Calculated properties

NiPt₂ [Fm3̄m]
functional: MACE-MPA-0 (machine-learned potential)
shear modulus (Hill average): 20.11 GPa
Young's modulus (Hill average): 58.12 GPa
elastic constant C11: 198.4 GPa
elastic constant C12: 164.4 GPa
elastic constant C44: 22.48 GPa

Y2Sc3In2N7 [Imm2]
functional: PET-MAD-S 1.6+D3(BJ) (machine-learned potential)
shear modulus (Hill average): 118.2 GPa
Young's modulus (Hill average): 291.8 GPa
Poisson's ratio (Hill average): 0.234
longitudinal speed of sound in a polycrystal: 7.500 km/s
transverse speed of sound in a polycrystal: 4.418 km/s
elastic Debye temperature: 627.4 K

CdZn3O4 [P-43m]
functional: MACE-MPA-0 (machine-learned potential)
shear modulus (Hill average): 32.87 GPa
Young's modulus (Hill average): 90.09 GPa
elastic constant C11: 138.4 GPa
elastic constant C12: 104.6 GPa
elastic constant C44: 51.20 GPa
Poisson's ratio (Hill average): 0.370

BaTaAu₄Al₄ [P4mm]
functional: PET-OMat-S (machine-learned potential)
shear modulus (Hill average): 9.38 GPa
Young's modulus (Hill average): 27.08 GPa
elastic constant C11: 103.6 GPa
elastic constant C12: 65.90 GPa
elastic constant C13: 72.33 GPa
elastic constant C33: 100.5 GPa

LiTiAg₂ [Fm3̄m]
functional: PET-OMAD-S (machine-learned potential)
shear modulus (Hill average): 27.69 GPa
Young's modulus (Hill average): 75.10 GPa
elastic constant C11: 104.5 GPa
elastic constant C12: 78.12 GPa
elastic constant C44: 45.24 GPa
Poisson's ratio (Hill average): 0.356

rocksalt InN
functional: PW91
shear modulus (Hill average): 94.80 GPa
Young's modulus (Hill average): 237.5 GPa
elastic constant C11: 249.9 GPa
elastic constant C12: 115.3 GPa
elastic constant C44: 119.2 GPa

CrIn2TiO6 [P-6m2]
functional: PET-OMat-S (machine-learned potential)
shear modulus (Hill average): 55.42 GPa
Young's modulus (Hill average): 149.0 GPa
elastic constant C11: 228.4 GPa
elastic constant C12: 160.6 GPa
elastic constant C13: 101.6 GPa
elastic constant C33: 253.5 GPa

TiTaC [P3m1]
functional: SevenNet-l3i5 (machine-learned potential)
remark: doubtful: the cell is unstable against strain in DFT
shear modulus (Hill average): 76.40 GPa
Young's modulus (Hill average): 199.4 GPa
elastic constant C11: 299.4 GPa
elastic constant C12: 100.3 GPa
elastic constant C13: 108.1 GPa
elastic constant C33: 301.8 GPa

Cd₅BeS₃Se₃ [P3m1]
functional: MACE-MPA-0 (machine-learned potential)
shear modulus (Hill average): 14.95 GPa
Young's modulus (Hill average): 40.72 GPa
elastic constant C11: 70.59 GPa
elastic constant C12: 37.79 GPa
elastic constant C13: 33.32 GPa
elastic constant C33: 93.88 GPa

Co [Fd-3m]
functional: EAM (force field)
shear modulus (Hill average): 74.59 GPa
Young's modulus (Hill average): 198.9 GPa
energy relative to the hcp structure: 273.5 meV/atom
Poisson's ratio (Hill average): 0.333
longitudinal speed of sound in a polycrystal: 6.095 km/s
transverse speed of sound in a polycrystal: 3.047 km/s
lab value: Co (P63/mmc): shear modulus = 76.5 GPa, Young's modulus = 209 GPa (298 K), longitudinal speed of sound = 5.73 km/s (298 K), transverse speed of sound = 3000 m/s; Co (fcc + hcp): Poisson's ratio = 0.32 (polycrystal, cast, mixed 33% fcc and 67% hcp)

Ge₉Si [I4̄m2]
functional: PET-OMat-S (machine-learned potential)
shear modulus (Hill average): 44.20 GPa
Young's modulus (Hill average): 105.8 GPa
elastic constant C11: 123.8 GPa
elastic constant C12: 14.21 GPa
elastic constant C13: 36.76 GPa
elastic constant C33: 100.5 GPa

InBSb₂ [R3m]
functional: PET-OMat-S (machine-learned potential)
shear modulus (Hill average): 15.27 GPa
Young's modulus (Hill average): 41.31 GPa
elastic constant C11: 59.50 GPa
elastic constant C12: 26.61 GPa
elastic constant C13: 51.48 GPa
elastic constant C33: 95.86 GPa

In₄AlSb₅ [Cm]
functional: PET-OMAD-S (machine-learned potential)
shear modulus (Hill average): 20.54 GPa
Young's modulus (Hill average): 52.73 GPa

rock-salt BaTe [Fm-3m]
functional: GGA-PBEsol
shear modulus (Hill average): 18.08 GPa
Young's modulus (Hill average): 45.69 GPa
elastic constant C11: 79.30 GPa
elastic constant C12: 8.65 GPa
elastic constant C44: 11.15 GPa

SrTi₃O₆ [P4/mmm]
functional: MACE-MPA-0 (machine-learned potential)
shear modulus (Hill average): 26.70 GPa
Young's modulus (Hill average): 76.30 GPa
elastic constant C11: 292.9 GPa
elastic constant C12: 147.7 GPa
elastic constant C13: 105.5 GPa
elastic constant C33: 303.6 GPa

Li₂VNiS₄ [C2/m]
functional: SevenNet-0 (machine-learned potential)
shear modulus (Hill average): 15.90 GPa
Young's modulus (Hill average): 43.14 GPa